Computed values

r2SCAN molecular dynamics run on bare (0001) face of Ru, one impact of a neutral 5 eV F atom, incident along the normal, aimed at a point 0.1 Å from the highest Ru atom, on a line that passes 0.10 Å from Ru at the top and 1.48 Å from Ru 2.0 Å below the top, slab at 0 K (remark: not checked against measurements; one trajectory, not a mean) finished: exit angle of the reflected F (from the normal) = 15 degrees, scattering angle of the reflected F (from its incident direction) = 165 degrees